DFT results

GGA-PBEsol gives La2Co2NiPt (#51) (1/1 superlattice) a mean distance from Pt to its 3 nearest neighbours of 2.472 Å.